DFT results

| compound | symmetry | case | theory | remark | result |
|---|---|---|---|---|---|
| 3C-SiC | F-43m | titanium interstitial | DD-RSH-CAM | a lower state may be missing; less sure for a partly filled d or f shell; this method missed its lab check | transition level (4+/3+) above Ev 0.92 eV; transition level (4+/3+) below Ec 1.52 eV; triple donor level (3+/2+) above Ev 1.34 eV; triple donor level (3+/2+) below Ec 1.11 eV; double donor level (2+/+) above Ev 1.78 eV; double donor level (2+/+) below Ec 0.67 eV |
| monoclinic HfO₂ | - | copper substituting for hafnium, net spin 2 μB at charge -1 and 1 μB at charge -2, in a metastable form at charge -1 | HISS | this method missed its lab check | double acceptor level (-/2-) above Ev 1.85 eV; double acceptor level (-/2-) below Ec 4.72 eV |